crystal & case & method & remark & d(Cu–Ru), mean over bonds between added atoms and substrate [Å] \\
\hline
fcc Cu(111) under a thin melt-quenched Ru layer & layer of 30 atoms per nm², mean of 2 samples, 89 Å² surface cell & DFT-r2SCAN & a learned potential made the layer & 2.80 \\